{"formula": "orthorhombic K6Na3Al3H4F14", "sg": "No. 71", "xc": "DFT (r2SCAN)", "theoretical least direct gap [eV]": 4.89}